First-principles data

Q: What does r²SCAN+rVV10 give for a surface Ta atom (bonded to 10 Ta, and to O and C of the adsorbate; 0.1 Å above the adsorbate-free surface's top heavy atom; one of 5 alike) beside the adsorbed product of the step Mo(CO)6 → Mo(CO)5* + CO* on uncovered (110) face of tantalum (coverage 0.81 per nm²) (remark: the product may have lower forms)?
A: The shortest Ta–Ta bond length is 2.81 angstrom, the maximum Ta–Ta bond length is 3.38 angstrom, the length of the Ta-O bond to the adsorbed species is 2.23 angstrom and the length of the Ta-C bond to the adsorbed species is 2.35 angstrom.